First-principles data

Task: estimate the r2SCAN result for La3Pd4Si4 [Immm].
Answer: cell volume per atom 20.5 Å^3/atom

Q: What does PBEsol give for Ba3Mg3In2Ga [P-62m] (+2% biaxial strain in the (11-20) plane)?
A: The cell volume per atom is 31.8 Å^3/atom.